DFT-r2SCAN predicts that an O atom (bonded to 2 In and 2 Zn; 3.57 Å from the defect) at an O vacancy holding one H (charge +1; as H on metal; the missing O was bonded to 1 In, 1 Ga and 2 Zn; nearest metals Ga at 1.9 Å, In at 2.2 Å, Zn at 2.3 Å, Zn at 2.5 Å and Zn at 3.6 Å) in non-crystalline InGaZnO4 formed by cooling at 270 kelvin per picosecond (remark: such values missed their lab check; a learned potential made the glass; includes a lasting rearrangement of the glass) has an oxygen-17 quadrupolar coupling C_Q of 2.82 MHz and an asymmetry parameter η of the electric field gradient tensor of 0.60.